Simulation summary

1. In2Al4N3As3 [Cm], in the unit cell of Ga2Al4N3As3: PBEsol density of states within about 0.4 eV of the Fermi level 0.113 states/eV per atom
2. Ta2Co2AlBi [I-42d]: SevenNet-0 (machine-learned potential) volume 17.3 Å³/atom
3. Mg2Zn3Se3Te2 [Cm]: PBEsol (remark: doubtful) hole mass (harmonic mean over directions) 0.298 m_e
4. MnIr2In4 [R-3m]: PBEsol (remark: not the ground state) volume 18.4 Å³/atom
5. boron antimonide [P42/mnm], under +2.4% shear between [110] and [001]: HSE06 calculated band gap 1.10 eV
6. RuGeO4 [Cmmm]: BEEF-vdW formation energy -1.23 eV/atom
7. ZrPdCuIn [P4/nmm]: r2SCAN density 9.137 g/cm³, mean distance to the nearest neighbour 2.790 Å
8. orthorhombic perovskite yttrium scandate, uniaxially strained by +1.5% along [100]: HSE06 calculated band gap 6.21 eV; vs observed: YScO3 (phase not stated): band gap = 5.8 eV (film, co-sputtered on Ge)